Task: estimate the r2SCAN meta-GGA result for ZnBeTe2 in P-4m2.
Answer: modulus of rigidity (G) 32 GPa and Young modulus 81 GPa